First-principles data

Calculations on a near-interface O vacancy in HfO₂/SiO₂/strained Si₀.₇₅Ge₀.₂₅(001) (in-plane lattice constant of Si) (2.6 Å into the amorphous SiO2 from interface 1, the upper (001) face of Si0.75Ge0.25 against SiO2, total charge 0, reaction: among the atoms of Si-Si + H2, a step that breaks H-H and forms Hf-O, Si-H and Si-H) with r2SCAN + transition-state theory with a kT/h prefactor (remark: one path at one site in one model; a more direct path may be much lower; not checked against measurements) yield a log10 of the ZPE-corrected reverse rate constant in s⁻¹ at 125 °C of -34.5 and a log10 of the ZPE-corrected reverse rate constant in s⁻¹ at 400 °C of -14.9. Calculations on a Zn atom (neighbours O at 1.83, 1.91 and 2.09 Å; nearest metal Ga at 2.79 Å; 1.91 Å from the defect) at an O vacancy (charge +1; the missing O was bonded to 1 Ga and 3 Zn; nearest metals Ga at 1.7 Å, Zn at 1.9 Å, Zn at 2.5 Å, Zn at 2.7 Å and Ga at 3.2 Å) in amorphous Ga-Zn mixed oxide with a molar Ga-to-Zn ratio of 1:5 with r²SCAN (remark: a learned potential made the glass; this form is never the stable one in HSE06) yield a s-projected atomic spin population (PAW sphere) of 0.007 electrons, a p-orbital spin population in the atom's PAW sphere of 0.025 electrons and an on-site d spin population (PAW sphere) of 0.022 electrons. Calculations on an O atom (bonded to 1 In and 3 Zn; to 1 In and 2 Zn without the defect; 3.68 Å from the defect) at interstitial H (charge +1; as a hydroxyl; nearest metals Zn at 2.6 Å, Zn at 2.6 Å, In at 2.8 Å, In at 2.9 Å and Ga at 3.2 Å) in amorphous InGaZnO₄ with a low mass density of 5.24 g cm⁻³ with HSE06 on r2SCAN geometries (remark: such values missed their lab check; a learned potential made the glass) yield a C_Q(¹⁷O) of 2.54 MHz. With transition-state theory on optB88-vdW//r2SCAN+rVV10, we obtain for the reaction CoCp(CO)2 → Co(C5H5)(CO)* + CO* (CoCp(CO)2 = dicarbonyl(cyclopentadienyl)cobalt) at a full inhibitor layer of butanethiol (bound by BuSH → C4H9S* + ½ H2; 5.7 per nm²), less one molecule per cell, on bare Ru(0001) (1.57 nm² cell, gas at 10 Pa) (remark: not checked against measurements; from a constrained structure, not a true saddle; its electronic state is in doubt; the inhibitors move aside, over an unknown barrier; the top may be a constrained point on the way into the layer; with estimated vibrations) a log₁₀ of the net reaction rate per surface site (s⁻¹) at 150 °C, side reactions ignored of -9.3, a log₁₀ of the net reaction rate per surface site (s⁻¹) at 250 °C, side reactions ignored of -7.8 and a log₁₀ of the net reaction rate per surface site (s⁻¹) at 350 °C, side reactions ignored of -6.7. Calculations on the gas-phase dissociative ionization e⁻ + GeMe(OH) → GeMe + OH⁺ + 2 e⁻ with ωB97M-V//ωB97X-D3(BJ) (remark: not checked against measurements) yield a thermochemical threshold at 0 K of 17.35 eV. With r2SCAN+rVV10, we obtain for O-deficient, Zn-doped monoclinic ZrO₂ (P21/c), 3.12% of cation sites holding Zn and 1.56% of O sites empty for charge neutrality (coherent with the (111) plane of the polar phase at +2% biaxial strain, in its own most stable orientation, one SQS supercell (Zr₃₁ZnO₆₃)) an effective coordination number of Zn of 5.6, a mean bond length of zinc atoms of 2.124 Å, an effective coordination number of Zr of 6.6, a mean bond length of zirconium atoms of 2.138 Å, an effective coordination number of O of 3.4 and a mean bond length of oxygen atoms of 2.135 Å. Calculations on a substitutional tungsten impurity at the zirconium site (W(Zr)) in ordered Hf₀.₅Zr₀.₅O₂ (space group P1̄, no. 2) (ordered alloy, chemical potentials referenced to the elemental phases) with HSE06 (remark: a hybrid suits this metal reservoir poorly; not checked against measurements) yield an E_form (E_F at midgap) of 5.21 eV, a lowest-formation-energy charge state at midgap of 2 e, a formation energy E_f of the defect with charge +2 for a Fermi level at the top of the valence band of -0.24 eV, a formation energy E_f of the defect with charge +1 for a Fermi level at the top of the valence band of 2.59 eV, a formation energy E_f of the defect with charge 0 for a Fermi level at the top of the valence band of 6.11 eV and a formation energy E_f of the defect with charge -1 for a Fermi level at the top of the valence band of 11.34 eV. Calculations on a substitutional arsenic impurity at the boron site (As(B)) in cubic boron phosphide (q = +2, defect density 1×10²⁰ cm⁻³, without phonon-carrier scattering) with PBEsol (partly with r2SCAN force constants) + T-matrix and Boltzmann transport (remark: the same calculation in r2SCAN missed its lab check on dopants that give free carriers; from a small supercell, whose images affect the defect strongly) yield a mode-averaged phonon scattering rate at 1.5 THz due solely to defect-induced mass disorder of 0.18 ns⁻¹, a mode-averaged phonon scattering rate at 2 THz due solely to defect-induced mass disorder of 0.66 ns⁻¹, a mode-averaged phonon scattering rate at 3 THz due solely to defect-induced mass disorder of 5.1 ns⁻¹, a mode-averaged phonon scattering rate at 4 THz due solely to defect-induced mass disorder of 35 ns⁻¹, a mode-averaged phonon scattering rate at 6 THz due solely to defect-induced mass disorder of 180 ns⁻¹ and a mode-averaged phonon scattering rate at 8 THz due solely to defect-induced mass disorder of 74 ns⁻¹. Calculations on an isolated Be⁰–Zr⁰ atom pair (energetically most favorable electronic state identified) with scalar-relativistic r2SCAN yield a HOMO energy at 1.4 Å of -4.68 eV, a HOMO energy at 1.5 Å of -4.72 eV, a HOMO energy at 1.6 Å of -4.41 eV, a HOMO energy at 1.8 Å of -3.54 eV, a HOMO energy at 2 Å of -3.51 eV and a HOMO energy at 2.2 Å of -3.58 eV. With PBE0-D3(BJ)//ωB97X-D3(BJ), we obtain for dissociative electron ionisation of isolated Ga(CF₃) (products: Ga, CF₃⁺, 2 e⁻) (remark: not checked against measurements) a thermochemical threshold at 0 K of 11.71 eV. Calculations on an O atom (bonded to 1 Ga and 2 Zn; 2.66 Å from the defect) at interstitial H (charge -1; as a hydroxyl; nearest metals Zn at 2.4 Å, Zn at 2.5 Å, Ga at 2.8 Å, Ga at 2.9 Å and Zn at 2.9 Å) in amorphous oxide with a metal composition of In:Ga:Zn = 1:3:6 with r²SCAN (remark: such values missed their lab check; a learned potential made the glass; it may ionize in a larger cell; metals trap two of the electrons, and in HSE06 such forms are almost never as stable as charge +1) yield a C_Q(¹⁷O) of 4.80 MHz and a quadrupolar asymmetry parameter η_Q of 0.89. With PBE0-D3(BJ)//ωB97X-D3(BJ), we obtain for the gas-phase dissociation TaMeCl2 → TaMeCl + Cl (remark: not checked against measurements; a ground state's spin is unsure) a bond dissociation energy (BDE) at 0 K of 5.08 eV. With PBE0-D3(BJ)//ωB97X-D3(BJ), we obtain for the gas-phase dissociative ionization e⁻ + SnMe3(OiPr) → SnMe2(OiPr) + CH3⁺ + 2 e⁻ (remark: not checked against measurements) a thermochemical threshold at 0 K of 12.81 eV. Calculations on the gas-phase dissociative ionization e⁻ + MoO(OEt) → Mo(OEt)⁺ + O + 2 e⁻ with ωB97M-V//ωB97X-D3(BJ) (remark: not checked against measurements) yield a thermochemical threshold at 0 K of 13.63 eV. Calculations on the process H₂O₂ + Sn(OH)₃(NHSn(OH)₃) → Sn(OH)₃(OOH) + Sn(OH)₃(NH₂) in the aqueous phase (solutes in molecular (undissociated) form, 1 M in pure water, implicit solvation only) with DLPNO-CCSD(T)/CBS//B3LYP-D4 plus ωB97M-V/SMD solvation (remark: checked against only a few measurements) yield a change in Gibbs energy on reaction at 25 °C of 5.2 kJ mol⁻¹. With LC-ωPBE-D3(BJ)/SMD//B3LYP-D4, we obtain for Si–O bond cleavage in Si(OSiH₃)₃-OH (SiO₂ cluster model) by HF with HCl in aqueous solution (3 additional explicit water molecules, 1 M preassociated etchant, associative pathway) (remark: this method missed its lab check; the change with temperature is unreliable) a log10 k (Eyring, per bond, k in s⁻¹, 80 °C, 1 M preassociated etchant) of 0.8. With r2SCAN+rVV10//rev-vdW-DF2, we obtain for the formation of AlI₂* and CH₃CH(CH₂)CH₃* from Al(CH₃CH(CH₂)CH₃)I2* on the Al₃Ti(110) surface terminated by aluminum (remark: the same calculation in rev-vdW-DF2 missed its lab check; an adsorbate has partly split) an energy barrier for the surface reaction from the adsorbed initial state of 0.39 eV. Calculations on N on O's site in alpha-quartz SiO2 (space group P3221) (charge +1, spin 1, about C1 symmetry, nucleus: Si with 3 O at 1.58 to 1.59 Å and 1 N at 1.80 Å, 1.8 Å from the atom with the most spin) with DD-PBE0 on HSE06 geometries (remark: HSE06, which gave the structure, may spread the hole too far) yield a local spin population from Voronoi analysis of -0.005 electrons. With PBEsol, we obtain for the zirconium–vacancy pair moving on the aluminum sublattice in aluminum (path: the lowest for long-range travel) a barrier height for migration of 1.32 eV. With r2SCAN+rVV10, we obtain for 4-atom Ag cluster on the Cu(100) surface (most stable horizontal arrangement) a minimum intra-cluster Ag-Ag bond length of 2.78 Å, a shortest distance to a surface Cu atom of 2.56 Å, a net Bader charge of the cluster of -0.23 e, a μ_spin(cluster), Hirshfeld of 0.0 Bohr magnetons and a cluster/support interaction energy with the isolated cluster kept at its adsorbed geometry (positive for attraction) of 7.96 eV. With r²SCAN, we obtain for an additional aluminum atom in the amorphous Ta₂O₅ matrix (charge state q = +3, arithmetic mean over cells) (remark: a learned potential made the glass) a Bader atomic charge of Al at the TS of the hop of 2.58 e, a transition-state total magnetic moment for migration of 0 Bohr magnetons, a nearest-neighbor distance of Al at the transition state of migration of 1.71 Å and a distortion energy of the amorphous matrix at the saddle point for migration of 6.63 eV. With PBE0-D3(BJ)//ωB97X-D3(BJ), we obtain for gaseous RuI2 (name: ruthenium diiodide) (remark: not checked against measurements; a ground state's spin is unsure) an IP_ad of 8.73 eV. Calculations on the gas-phase dissociative ionization e⁻ + triazole → C2H2N3⁺ (SMILES C1=NC=N[N]1) + H + 2 e⁻ (parent molecule: 1,2,4-triazole) with CCSD(T)//ωB97X-D3(BJ) (remark: a ground state's spin is unsure) yield a thermochemical threshold at 0 K of 14.94 eV. Calculations on the ionizing collision of an electron with a free TaHCl molecule producing TaCl + H⁺ + 2e with CCSD(T)//ωB97X-D3(BJ) (remark: not checked against measurements; includes a large, rough spin-orbit shift; a ground state's spin is unsure) yield a thermochemical threshold at 0 K of 16.39 eV. With r²SCAN, we obtain for an In atom (bonded to 5 O; 3.52 Å from the defect) at an O vacancy holding two H (charge +2; as one H on metal and a hydroxyl; the missing O was bonded to 4 In; nearest metals In at 2.0 Å, In at 2.2 Å, In at 2.3 Å, In at 2.5 Å and Ga at 3.5 Å) in amorphous oxide with a metal composition of In:Ga:Zn = 3:1:2 (remark: such values missed their lab check, which had only other elements; a learned potential made the glass; includes a lasting rearrangement of the glass) a ¹¹⁵In quadrupolar coupling constant C_Q of -252 MHz and a quadrupolar asymmetry parameter η_Q of 0.10. Calculations on a T-phase (P42/nmc) ZrO₂ (110) film with 12 layers of metal ions and vacuum on both sides (indexing cell: 3.6 × 3.6 × 5.2 Å, adsorbates: none) with PBEsol on r2SCAN+rVV10 geometries (remark: not checked against measurements; it may have no barrier to the lower form; only metastable) yield a surface energy per unit area (mean of both faces) of 1.67 J m-2, an energy difference E − E_m (m: bulk monoclinic P21/c phase) of 308.2 meV per cation and a magnitude of the vacuum-level step across the film of 0.01 eV. Calculations on the reaction O-H* + Hf(NMe2)4 → O-Hf(NMe2)3* + HNMe2 (Hf(NMe2)4 = tetrakis(dimethylamido)hafnium) at a full inhibitor layer of ethanol (bound by EtOH + OH* → C2H5O* + H2O; 4.7 per nm²), less one molecule per cell, on non-crystalline Ta₂O₅ with 4.7 surface OH groups per square nanometer (supercell area 1.27 nm², p_gas = 10 Pa) with transition-state theory on HSE06-D3(BJ)//r2SCAN+rVV10 (remark: not checked against measurements; an upper limit; one patch of a glass that a learned potential made; the slab has a lower form; with estimated vibrations) yield a log₁₀ of the net reaction rate per surface site (s⁻¹) at 150 °C, side reactions ignored of 4.1, a log₁₀ of the net reaction rate per surface site (s⁻¹) at 250 °C, side reactions ignored of 4.1 and a log₁₀ of the net reaction rate per surface site (s⁻¹) at 350 °C, side reactions ignored of 4.0. With r²SCAN, we obtain for a Ga atom (with a share of the trapped electrons; neighbours O at 1.88, 1.90 and 1.93 Å; nearest metal In at 2.69 Å; 1.7 Å from the defect) at an O vacancy holding one H (charge -1; as H on metal; the missing O was bonded to 1 In and 2 Ga; nearest metals Ga at 1.7 Å, Ga at 1.9 Å, In at 2.0 Å, In at 3.2 Å and Ga at 3.2 Å) in amorphous In-Ga mixed oxide with a molar In-to-Ga ratio of 3:1 (remark: not checked against measurements; a learned potential made the glass; it may ionize in a larger cell; metals trap two of the electrons, and in HSE06 such forms are almost never as stable as charge +1; without the cell's charged background, about 0.2 eV higher per unit of positive charge; with the core hole its sign may differ) a Ga 1s binding energy shift without final-state effects, relative to the Ga average in the defect-free film of -0.09 eV and an initial-state contribution to the Ga 1s binding energy shift, referenced to the same atom with no defect present of -0.10 eV. With PBEsol on r2SCAN geometries, we obtain for the cubic stacking band of 4 layers on (0001) in gallium phosphide (space group P6₃mc, no. 186) (both interfaces combined) an electron potential-energy step across the fault, towards the cation face of 0.018 eV. With LAK, we obtain for Sc₅Ge₃ (space group P6₃/mcm, no. 193) (r2SCAN-relaxed structure) a resistivity–mean free path product for transport along a, constant-λ approximation of 37.5 ×10⁻¹⁶ Ω m², a ρ₀λ product along c (constant mean free path approximation) of 29.8 ×10⁻¹⁶ Ω m² and a product of bulk resistivity and electron mean free path ρ_0λ (constant λ, conductivity averaged over directions) of 34.6 ×10⁻¹⁶ Ω m². With CCSD(T)//PBE0-D3(BJ), we obtain for the gas-phase reaction PH2Cl → PH2 + Cl a bond dissociation energy at 298 K (as an enthalpy) of 316.4 kJ mol⁻¹. With PBEsol, we obtain for the Ruddlesden-Popper phase Ca₂TiO₄ ((001)-oriented film, 0% in-plane biaxial strain, Pbca phase, ideal RP cell axes, a ≤ b) (remark: not checked against measurements) an a-axis length of 3.814 Å, a lattice parameter b of 3.814 Å, a cell length c of 11.780 Å, a unit-cell volume per formula unit (V/Z) of 85.67 Å^3 and a mean octahedron–anion–octahedron bond angle of 157.0 degrees.